orthorhombic zinc germanium nitride was studied in PBE+D3, where its hole mass (harmonic mean over directions) equals 0.449 m_e.
Li2TaVO6 (R3) (+2% uniaxial strain along [0001]) was studied in DFT (PBE), where its hole mass (harmonic mean over directions) equals 2.197 m_e, its energy relative to the unstrained cell equals 2.254 meV/atom and its uniaxial stress, positive in tension equals 3.653 GPa.
WSSe (P-6m2) (-1% biaxial strain in the (0001) plane) was studied in DFT (r2SCAN), where its hole mass (harmonic mean over directions) equals 0.720 m_e.
A sheet of Sn3S4Se2 (+1.5% uniaxial strain in its plane, at right angles to a shortest lattice vector) was studied in PBE+D3, where its hole mass (harmonic mean over directions) equals 0.405 m_e.
HfSeO5 (Pnma) was studied in DFT (r2SCAN) (remark: doubtful), where its hole mass (harmonic mean over directions) equals 1.737 m_e.
Within DFT (r2SCAN), ZrMg2GeO6 (R3) (remark: doubtful) is found to have a hole mass (harmonic mean over directions) of 4.433 m_e.
HfTiO4 (P-4m2) (at 12 GPa) was studied in DFT (PBE) (remark: doubtful), where its hole mass (harmonic mean over directions) equals 1.132 m_e.
Within GLLB-SC, Sr2OCl2 (Cmmm) (at 3 GPa) (remark: doubtful) is found to have a hole mass (harmonic mean over directions) of 2.700 m_e.